DFT results

We ran PBEsol on a (0001)-oriented MnFe3 surface [P63/mmc] (9.7 Å film) (remark: doubtful) and found that its magnetic moment is 0.27 μB per atom.